DFT results

Calculations on MgCl₂·2H₂O (space group C2/m, monoclinic) with DFT-HSE06 yield a calculated least direct gap of 6.96 eV and a calculated band gap with spin-orbit coupling of 6.96 eV.

With DFT-r2SCAN, we obtain for LaCo2As2 (space group P4/nmm) a mean Bader charge (La) of 1.53 e, a mean Bader charge (Co) of -0.08 e and a mean Bader charge (As) of -0.69 e.

With r2SCAN+U, we obtain for BaNi₂Sc₈O₁₅ (space group Cmc2₁, orthorhombic) a field gradient Vzz (Ba) of -11.5 ×10²¹ V/m², a field gradient's asymmetry (Ba) of 0.47, a quadrupole coupling size (Ba) of 65.5 MHz, a highest NQR line (Ba) of 33.9 MHz, a field gradient Vzz (Ni) of 0.94 ×10²¹ V/m² and a field gradient's asymmetry (Ni) of 0.30.

Calculations on Ba₂Ni₂Sn₂N (space group C2/m, monoclinic) with DFT-r2SCAN yield a bulk modulus of 47 GPa.

With r2SCAN+rVV10, we obtain for Rb2CdPuSe4 (space group P2/m) a magnetic moment of 0.0 μB/atom.

With DFT-r2SCAN, we obtain for ordered SrZn₂In₁.₅Ga₀.₅ (space group P4̄m2, tetragonal) a mean Bader basin volume (Sr) of 20.4 Å³, a mean Bader basin volume (Zn) of 20.9 Å³, a mean Bader basin volume (In) of 27.6 Å³ and a mean Bader basin volume (Ga) of 23.5 Å³.

Calculations on EuCoTeO₆ (space group P3̄1c, trigonal) with DFT-HSE06 yield a calculated band gap of 2.8 eV.

With r2SCAN+rVV10 shifted to the HSE06 gap, we obtain for BH₃Se (space group Pmc2₁, orthorhombic) a refractive index at 589 nm (along a) of 2.08, a refractive index at 589 nm (along b) of 1.84 and a refractive index at 589 nm (along c) of 1.82.

Calculations on SrTcF₆ (space group R3̄m, rhombohedral) with DFT-HSE06 yield a calculated band gap of 4.3 eV.

Calculations on Mn₂CoSn₃ (space group Cmmm, orthorhombic) with DFT-r2SCAN yield a sizes of spin moments (with spin-orbit coupling, Mn) of 3.46 μB, a sizes of spin moments (with spin-orbit coupling, Co) of 1.66 μB and a net spin moment (with spin-orbit coupling) of 8.02 μB per formula unit.

Calculations on NaHf₂N₃ (space group Cmcm, orthorhombic) with DFT-HSE06 yield a calculated least direct gap of 1.62 eV, a calculated band gap with spin-orbit coupling of 1.60 eV and a calculated least direct gap with spin-orbit coupling of 1.60 eV.

Calculations on C₈H₁₀Br₂ (space group C2/c, monoclinic) with r2SCAN+rVV10 yield an electrons per atom (filled shells, C 2p) of 3.2, an electrons per atom (filled shells, H 1s) of 0.7, a band centre from the valence band top (filled shells, H 1s) of -5.01 eV, an electrons per atom (filled shells, Br 4p) of 5.1 and a band centre from the valence band top (filled shells, Br 4p) of -2.21 eV.